| Formula | Space group | Functional | Formation enthalpy [eV per atom] | expt. |
|---|---|---|---|---|
| MgPd5As | No. 123 | MACE-MPA-0 (machine-learned potential) | -0.51 | - |
| Pb4SSeTe2 | No. 25 | r²SCAN | -0.57 | - |
| ScTi5 | No. 189 | OFR2 | 0.03 | - |
| LiTaPtHg | No. 216 | rSCAN | -0.23 | - |
| ditungsten nitride | No. 59 | PET-OMat-S (machine-learned potential) | -0.17 | W2N (face-centred cubic, Fm-3m): formation enthalpy = -17.2 kcal/mol |
| Sn2Sb2Te4Se | Cm | MACE-MPA-0 (machine-learned potential) | -0.20 | - |
| Li4Sr3Sn2N6 | No. 12 | PBEsol | -0.51 | - |
| La3AuZn2 | No. 123 | r2SCAN+D3(BJ)-ATM | -0.50 | - |